| Formula | Space group | Case | Method | Remark | Result |
|---|---|---|---|---|---|
| monoclinic ordered In₀.₃₇₅Ga₀.₆₂₅Se₀.₅S₀.₅ | Pm, #6 | 2D form, thickness of 2 layers | r²SCAN+D3(BJ) | - | hole conductivity effective mass (directional harmonic mean) 5.723 m0 |
| cubic O₃Po₂S | Pn3̄m, #224 | - | PBEsol | - | hole conductivity effective mass (directional harmonic mean) 0.916 m0; largest normal-mode wavenumber at the simulation cell's Brillouin-zone center 409.9 cm-1 |
| tetragonal ordered Cs₀.₂₅K₀.₂₅Na₀.₅MgBi | I4mm, #107 | - | TASK | doubtful | hole conductivity effective mass (directional harmonic mean) 0.547 m0 |
| calcite-type BInO₃ | - | - | r2SCAN | - | hole conductivity effective mass (directional harmonic mean) 1.566 m0 |
| tetragonal ordered TaPtAl₀.₅In₀.₅ | P4̄m2, #115 | - | TASK | - | hole conductivity effective mass (directional harmonic mean) 0.237 m0 |
| tetragonal ordered Cd₂Se₀.₅S₀.₅Po | I4̄, #82 | - | r²SCAN-L | doubtful: the gap is so narrow that the bands may be inverted | hole conductivity effective mass (directional harmonic mean) 0.070 m0 |
| monoclinic AsClMgO₄Pb | C2/c, #15 | - | mBJ | doubtful | hole conductivity effective mass (directional harmonic mean) 3.284 m0 |
| monoclinic Ga₆SSeTe₄ | Cm, #8 | 2D form, thickness 1 layer | N12 | - | hole conductivity effective mass (directional harmonic mean) 0.537 m0 |
| monoclinic HgS | C2, #5 | - | PBEsol | - | hole conductivity effective mass (directional harmonic mean) 1.071 m0 |
| orthorhombic Al₃As₂P | Imm2, #44 | - | PBEsol | - | hole conductivity effective mass (directional harmonic mean) 0.270 m0; polycrystalline shear modulus in the Voigt-Reuss-Hill approximation 41.28 GPa; Young's modulus (Voigt–Reuss–Hill average) 105.1 GPa; Poisson's ratio (Voigt–Reuss–Hill average) 0.273; theoretical Vickers hardness (Hv, empirical model) 6.234 GPa |
| orthorhombic ordered In₀.₂Al₀.₈As₀.₂P₀.₈ | Imm2, #44 | - | r2SCAN | - | hole conductivity effective mass (directional harmonic mean) 0.430 m0 |
| tetragonal CdLiPSe₄ | I4̄, #82 | - | r²SCAN+D3(BJ) | - | hole conductivity effective mass (directional harmonic mean) 0.777 m0 |
| rhombohedral Ge₂N₄Sn | R3m, #160 | - | PBEsol | doubtful | hole conductivity effective mass (directional harmonic mean) 1.148 m0 |
| triclinic Ag₃CuNb₄O₁₂ | P1, #1 | - | PBEsol | doubtful | hole conductivity effective mass (directional harmonic mean) 3.829 m0 |
| monoclinic ordered Hf₀.₅Zr₀.₅S₁.₅Se₀.₅ | C2/m, #12 | - | MGGAC | - | hole conductivity effective mass (directional harmonic mean) 0.818 m0 |
| monoclinic HfSe₄Te | P2/m, #10 | 2D form, thickness of 3 layers | LDA | doubtful | hole conductivity effective mass (directional harmonic mean) 0.240 m0 |